First-principles data

r2SCAN-D4//PBE0-D3(BJ) predicts that the gas-phase reaction Si(NMe2)4 + H2O → Si(NMe2)3(OH) + HNMe2 (remark: not checked against measurements; the barrier from the reactants' complex may be much higher) has a one-step activation enthalpy at 298 K relative to the separated reactants of 88.4 kJ/mol. DFT (r2SCAN) gives an O atom (bonded to 2 In and 2 Ga; 3.63 Å from the defect) at an O vacancy holding one H (charge +1; as H on metal; the missing O was bonded to 1 In and 3 Ga; nearest metals Ga at 2.0 Å, In at 2.3 Å, Ga at 2.4 Å, Ga at 2.9 Å and In at 3.6 Å) in amorphous In-Ga-O with In:Ga = 1:5 (remark: such values missed their lab check; a learned potential made the glass) a C_Q (e²qQ/h) of ¹⁷O of 3.70 MHz and a quadrupolar asymmetry of 0.36.